- CH3CCHC(a) → CH2CCHC(a) + H(a) on the Co(0001) facet: harmonic transition-state theory on RPBE//rev-vdW-DF2 decadic logarithm of the forward rate coefficient in s⁻¹ at 200 °C 7.5, decadic logarithm of the forward rate coefficient in s⁻¹ at 300 °C 8.4, decadic logarithm of the forward rate coefficient in s⁻¹ at 400 °C 9.0, log10 of the reverse reaction rate per site in s⁻¹ at unit coverages and 300 °C 9.0
- the gas-phase ligand exchange Ta(CH3)3Cl2 + Si2H6 → TaH(CH3)3Cl + SiH3SiH2Cl: ωB97X-D3(BJ) newly formed Ta–H bond distance in product 1 1.75 Å, Mayer bond order (MBO) of the newly formed Ta–H bond in the first product 0.96, Hirshfeld atomic charge of tantalum in product 1 0.65 e, distance between the newly bonded Si and Cl atoms in the second product 2.06 Å, Mayer bond order of the new Si-Cl bond in the second product 1.11, net charge on the second product's reaction-site silicon from Hirshfeld population analysis 0.25 e
- aqueous cleavage of the Si-F bond of Si(OH)3-F by HO2⁻ (keeping its O-O bond), 3 extra explicit H2O, [etchant] = 1 M, associative pathway: ωB97M-V/SMD//B3LYP-D4 (remark: this method missed its lab check; the change with temperature is unreliable) overall free-energy barrier ΔG‡ (80 °C, largest climb from the reactants or any earlier minimum) 31.6 kJ mol⁻¹, log₁₀(k_TST/s⁻¹) per bond (80 °C, [etchant] = 1 M) 8.2
- 4H-silicon carbide, carbon-site zinc, polytype 4H, site C(h), charge state 0, 2 unpaired e⁻, defect conc. 1E20/cm³, avg. over directions: r²SCAN + T-matrix and Boltzmann transport (remark: this method missed its lab check; leaves out scattering by the defect's spin or reorientation; may not be converged in the phonon mesh) suppression of the phonon thermal conductivity at room temperature 70 %, 1/κ_defective − 1/κ_pristine at room temperature 5.5 m K/kW
- low-density amorphous structure of InGaZnO4 at 5.24 grams per cubic centimetre, O atom (bonded to 2 In, 1 Ga and 1 Zn; 3.75 Å from the defect) at an O vacancy (charge +2; the missing O was bonded to 2 Ga and 2 Zn; nearest metals Zn at 1.8 Å, Zn at 2.5 Å, Ga at 2.5 Å, Ga at 2.6 Å and Zn at 3.5 Å): LAK on r²SCAN geometries (remark: such values missed their lab check; a learned potential made the glass; includes a lasting rearrangement of the glass) ¹⁷O quadrupole coupling constant (C_Q) -0.72 MHz
- SiO2(101) (α-cristobalite, single SiOH: 4.9 nm⁻²), In atom (in CH4InO; bonded to O and C, and to 2 O of the surface) of the adsorbed product of the step O-InMe2* + H2O → O-InMe(OH)* + CH4 (earlier: InMe3 binds at O-H and loses Me as CH4), coverage = 0.61/nm2: r²SCAN+rVV10 (remark: the product may have lower forms) indium–oxygen bond length 2.02 Å, indium–carbon bond length 2.13 Å, d_min(In_ads–O_surf) 2.01 Å, d_max(In–O) to the surface 2.34 Å, Δz above the uppermost heavy atom of the adsorbate-free surface 1.1 Å
- polar orthorhombic Hf0.5Zr0.5O2 (space group Pca2_1) with 3.12% of the cations replaced by In and 3.12% by Ta, fully relaxed, one Hf15Zr15InTaO64 SQS, lowest unconstrained polarization switching pathway found for 32 f.u.: r²SCAN+rVV10 saddle-point volume per cation site 33.50 Å^3, theoretical VBM–CBM gap (at the transition state) 4.42 eV
- an extra O atom in amorphous MoN, in one cell, at the most stable site, with nearby atoms Mo 2.10, Mo 2.12, Mo 2.21, Mo 2.25, Mo 2.37 Å away, without zero-point energy: PBEsol on rescaled r²SCAN geometries (remark: not checked against measurements; a most stable site has a host atom moved to another place, and a lower one may have been missed; a learned potential made the glass) energy change per atom on dissolving from triplet O2 gas into the most stable site -3.10 eV
- Al(N(CH3)2)(EtCp) adsorbed on Al/Co-terminated CoAl(110): rev-vdW-DF2 Al-N bond length of the adsorbed species 1.81 Å, C-N bond length of the adsorbed species 1.45 Å
- amorphous In-Ga-Zn-O (In:Ga:Zn = 2:1:3), In atom (bonded to 6 O; 3.96 Å from the defect) at interstitial H (charge +1; as a hydroxyl; nearest metals Zn at 2.5 Å, Zn at 2.5 Å, In at 2.7 Å, Zn at 2.7 Å and In at 3.0 Å): r²SCAN (remark: not checked against measurements; a learned potential made the glass; without the cell's charged background, about 0.2 eV higher per unit of positive charge; with the core hole its sign may differ) initial-state ΔBE(In 1s) vs. the In mean in the defect-free film 0.25 eV, In 1s BE shift (initial state only, same atom, defective minus pristine) -0.02 eV
- bare Cu(111), ordered monolayer of the phosphonic acid C4H11O3P (R-PO(OH)2 → RPO3H* + ½ H2, R = butyl), 4.55 molecules per nm², 1 per cell: optB88-vdW on rev-vdW-DF2 geometries (remark: not checked against measurements) monolayer formation energy per molecule from the uncoated substrate and the vapor (negative values favorable) -1.88 eV
- CF4 adsorbed on the clean, buckled-dimer Si(100)-p(2×2) surface, molecularly adsorbed at 0.85 per nm²: rev-vdW-DF2//r²SCAN+rVV10 (remark: the same calculation in r2SCAN+rVV10 missed its lab check) adsorption energy, negative when adsorption is favourable -0.18 eV
- Au (Fm-3m), in tension along [100], other stresses relaxed: r²SCAN (remark: past the first instability in r2SCAN) bond length d of the most stretched Au–Au pair at a tensile strain of 10% 3.015 Å, bond length d of the most stretched Au–Au pair at a tensile strain of 12.5% 3.045 Å, bond length d of the most stretched Au–Au pair at a tensile strain of 15% 3.077 Å, bond length d of the most stretched Au–Au pair at a tensile strain of 17.5% 3.110 Å, bond length d of the most stretched Au–Au pair at a tensile strain of 20% 3.145 Å, bond length d of the most stretched Au–Au pair at a tensile strain of 22.5% 3.182 Å
- BN (boron nitride) (F-43m), boron-site iron, neutral defect with 5 unpaired electrons, concentration 1 × 10²⁰ cm⁻³: r²SCAN + T-matrix and Boltzmann transport (remark: this method missed its lab check; leaves out scattering by the defect's spin or reorientation) mean defect scattering rate of 3 THz phonons 0.60 ns⁻¹, mean defect scattering rate of 4 THz phonons 2.7 ns⁻¹, mean defect scattering rate of 6 THz phonons 71 ns⁻¹, mean defect scattering rate of 8 THz phonons 450 ns⁻¹, mean defect scattering rate of 12 THz phonons 84 ns⁻¹, mean defect scattering rate of 16 THz phonons 110 ns⁻¹
- amorphous Ta2O5 surface bearing 4.7 OH groups per nm², reaction C5H13O3Si* + H2 → C5H14O3Si + H* at a full inhibitor layer of trimethoxy(propyl)silane (bound by Si(nPr)(OMe)3 + H* → SiC5H13O2* + CH4O; 1.6 per nm²), A = 1.27 nm², P = 10 Pa: transition-state theory on ωB97M-V//r²SCAN+rVV10 (remark: r2SCAN+rVV10 missed its lab check on layers' densities and losses; one patch of a glass that a learned potential made; the slab has a lower form; with estimated vibrations) E_a(from adsorbed state, 250 °C) in the Arrhenius rate law 2.00 eV, log10 k_fwd (k_fwd in s⁻¹, adsorbed reactant) at 250 °C -7.4, log10(k_−1/s⁻¹) for the reverse step at 250 °C 12.0, E_A (Arrhenius) for volatile product desorption at 250 °C 1.17 eV, log10(k_des/s⁻¹) of the gaseous product at 250 °C 9.3, lg of the reactive collision probability at the surface at 250 °C -23.8
- the gas-phase dissociation CF3CO⁺ → CF3C + O⁺, parent molecule: trifluoroacetyl radical: ωB97M-V//ωB97X-D3(BJ) (remark: not checked against measurements; unsure, as CCSD(T) disagrees) E_diss at 0 K 13.30 eV
- PdSi (Pnma), interstitial Si: RPBE (remark: not checked against measurements; its lowest form is Si on Pd's site plus Pd interstitial) effective formation energy at 300 °C and exact stoichiometry 2.21 eV, pair binding energy (energy cost of separating the pair) for Si on Pd's site and Pd interstitial 0.95 eV
- the aqueous cleavage of the Hf-O bond of Hf(OH)3-OTi(OH)3 (a cluster model of doped or mixed HfO2) by F⁻, 3 further explicit waters, etchant at 1 mol/L, a path on which the metal first binds the new group: ωB97M-V/SMD//B3LYP-D4 (remark: this method missed its lab check; includes the metal's uptake of water; the metal may hold too few waters; forms with a further bridge, which can be much lower, were left out) ΔG of the product complex vs. separated reactants (25 °C) -44.0 kJ mol⁻¹
- InP (F-43m) with a substitutional silicon concentration of 1.2×10²¹ cm⁻³ (6.25% of the phosphorus sublattice), non-SOC calculation, ordered array of charge-neutral dopants, undoped r2SCAN+rVV10 cell parameters: r²SCAN (remark: the same calculation in HSE06 missed its lab check) increase in the optical gap ΔE_g,opt 0.410 eV
- amorphous In-Ga-Zn-O (In:Ga:Zn = 2:1:1), O atom (bonded to 2 In, 1 Ga and 1 Zn; 3.38 Å from the defect) at interstitial H (charge -1; as a hydroxyl; nearest metals In at 2.5 Å, In at 2.7 Å, Zn at 2.8 Å, Zn at 2.8 Å and In at 2.9 Å): r²SCAN (remark: such values missed their lab check; a learned potential made the glass; the structure isn't a minimum in HSE06; metals trap two of the electrons, and in HSE06 such forms are almost never as stable as charge +1; includes a lasting rearrangement of the glass) ¹⁷O quadrupole coupling constant (C_Q) 1.71 MHz, quadrupolar asymmetry 0.88
- a Se vacancy with added 2 F near the interface of amorphous HfO2 on monolayer WSe2, 1.6 Å into the monolayer WSe2 from interface 1: HSE06+D3(BJ) (remark: one site in one model; this method missed its lab check) isotropic HFCC (183W) of the atom with the largest spin population, charge state -3 6.0 MHz
- gaseous COBr, name: bromooxocarbon: binary-encounter-Bethe (BEB) theory on Hartree-Fock orbitals with an ωB97M-V threshold (remark: not checked against measurements) total electron-impact ionization cross section Q_ion(12 eV) 0.141 Å², total electron-impact ionization cross section Q_ion(15 eV) 0.961 Å², total electron-impact ionization cross section Q_ion(20 eV) 2.30 Å², total electron-impact ionization cross section Q_ion(30 eV) 4.35 Å², total electron-impact ionization cross section Q_ion(50 eV) 6.08 Å², total electron-impact ionization cross section Q_ion(70 eV) 6.47 Å²
- TiN(111) with a mixed O/OH termination (O:OH = 2:1) filling all sites of the next N layer, F atom (in F4S, which has no bond to the surface; bonded to S; accepting an H bond from O; one of 2 alike) of reacted SF6 (split into F4S (with no bond to the surface) and 2 × F (on Ti)), coverage = 1.08/nm2: RPBE ΔSCF on r²SCAN+rVV10 geometries (remark: its lab check passed, but had no case like this; an idealized termination; other products may be lower; a charge-transfer final state, so the main line may lie higher) F 1s core-level binding energy (CLBE, Fermi-level reference, aligned to one measured peak) 685.35 eV
- interstitial metal atom, Ge, in a-SiN:H with hydrogen concentration of 20 at.%, defect charge +2, E_F at mid-gap, mean over cells (lowest-energy site in each): r²SCAN (remark: not checked against measurements; the glass is a bond-switching model; the guest binds to a flaw of the glass in some cells) insertion energy relative to bulk Ge 3.27 eV, solution energy relative to an isolated Ge atom -0.61 eV